{"compound": "Al2SrTe4", "space_group": "I422", "method": "r2SCAN+rVV10", "net magnetization [μ_B/atom]": 0.0}
{"compound": "LiSnTe2", "space_group": "C2/c", "method": "r2SCAN meta-GGA", "net magnetization [μ_B/atom]": 0.0}
{"compound": "CaNbN2", "space_group": "R-3m", "method": "r2SCAN meta-GGA", "net magnetization [μ_B/atom]": 0.0}
{"compound": "Cl32Mg3Tl24Zn", "space_group": "Pm-3m", "method": "HSEsol", "net magnetization [μ_B/atom]": 0.0}
{"compound": "sudburyite (PdSb)", "method": "r2SCAN+rVV10", "net magnetization [μ_B/atom]": 0.0}
{"compound": "Bi3Sr4", "space_group": "I-43d", "method": "GGA-PBEsol", "net magnetization [μ_B/atom]": 0.0}
{"compound": "Al2GeTe", "space_group": "I-42d", "method": "HSE06+D3", "net magnetization [μ_B/atom]": 0.0}
{"compound": "PbNiO3", "space_group": "R3c", "method": "r2SCAN meta-GGA", "net magnetization [μ_B/atom]": 0.0}
{"compound": "Cr3B4", "space_group": "Immm", "method": "GGA-PBEsol", "net magnetization [μ_B/atom]": 0.0}
{"compound": "Sr4Nb3O10", "space_group": "I4/mmm", "method": "r2SCAN meta-GGA", "net magnetization [μ_B/atom]": 0.0}
{"compound": "Dy6S4Tl", "space_group": "C2/m", "method": "r2SCAN meta-GGA", "remark": "4f moments left out", "net magnetization [μ_B/atom]": 0.0}
{"compound": "Ca3MgGe2O8", "space_group": "P21/c", "method": "r2SCAN meta-GGA", "net magnetization [μ_B/atom]": 0.0}
{"compound": "IrLi4O4", "space_group": "I4/m", "method": "r2SCAN meta-GGA", "net magnetization [μ_B/atom]": 0.0}
{"compound": "CrMg7O48Ta16", "space_group": "Fmmm", "method": "GGA-PBEsol", "net magnetization [μ_B/atom]": 0.1}
{"compound": "Be4Te3Se", "space_group": "P-4m2", "method": "r2SCAN+rVV10", "net magnetization [μ_B/atom]": 0.0}
{"compound": "BaO4Y2", "space_group": "Pnma", "method": "HSE06 hybrid DFT", "net magnetization [μ_B/atom]": 0.0}
{"compound": "τ-boride Al3B6Co20", "lab value": "saturation moment per atom 0.462 μB (tau (Cr23C6 type), per Co atom, extrapolated to 0 K and infinite field)", "method": "r2SCAN meta-GGA", "net magnetization [μ_B/atom]": 0.8}
{"compound": "Al6Mg4O12Se", "space_group": "I-43m", "method": "r2SCAN meta-GGA", "net magnetization [μ_B/atom]": 0.0}
{"compound": "CN2O2Ti5", "space_group": "R-3m", "method": "r2SCAN meta-GGA", "remark": "the magnetic order is undecided", "net magnetization [μ_B/atom]": 0.0}
{"compound": "P7Ru12Sc2", "space_group": "P-6", "method": "r2SCAN meta-GGA", "net magnetization [μ_B/atom]": 0.0}
{"compound": "NaCuTe2", "space_group": "P21/c", "method": "r2SCAN meta-GGA", "net magnetization [μ_B/atom]": 0.0}
{"compound": "B2LuRh3", "space_group": "P6/mmm", "method": "r2SCAN meta-GGA", "net magnetization [μ_B/atom]": 0.0}
{"compound": "Ba2BiInS5", "space_group": "Cmc21", "method": "r2SCAN+rVV10", "net magnetization [μ_B/atom]": 0.0}
{"compound": "beta-B4CaO7", "method": "r2SCAN meta-GGA", "net magnetization [μ_B/atom]": 0.0}